Calculated properties

Ca1 Mg1 Sb1 (#139), uniaxially strained by -3% along [001]
functional: r2SCAN
electronic density of states near the Fermi level (within about 0.2 eV): 0.210 states/eV per atom
strain-induced change in total energy: 7.768 meV/atom
uniaxial stress σ (positive in tension): -3.142 GPa

Ag1 As1 F4 (#31), fixed AgSbF4 cell
functional: AM05
theoretical smallest valence-to-conduction band gap at the same k-point: 2.057 eV

VCr (Imma)
functional: r2SCAN
electronic density of states near the Fermi level (within about 0.2 eV): 0.770 states/eV per atom
average Fermi velocity: 4.150 10⁵ m/s
shear modulus (VRH average): 74.97 GPa
Young's modulus E in the Hill approximation: 203.1 GPa
VRH Poisson's ratio: 0.355
aggregate compressional wave velocity VP: 6.890 km/s

Al1 Ga4 In3 P8 (#6)
functional: HSE06
theoretical band-gap energy: 1.70 eV

YPt2B2C (yttrium platinum borocarbide) (#139), uniaxially strained by +1% along [001]
functional: r²SCAN+SOC
mean atomic volume: 12.9 Å3/atom

Sc4Te3Se (Cmmm), +2.4% uniaxial strain along [100]
functional: HSE06
theoretical band-gap energy: 0.00 eV

H2CoO2, sheet, spins parallel
functional: PBEsol
electronic density of states near the Fermi level (within about 0.4 eV): 0.584 states/eV per atom
spin polarization around the Fermi energy: -91.86 %
largest atomic spin magnetic moment: 2.603 μB

Zn2InSb2 (I4/mmm), +1.2% biaxial strain in the (110) plane
functional: PET-MAD-S 1.6 (machine-learned potential)
mean atomic volume: 25.2 Å3/atom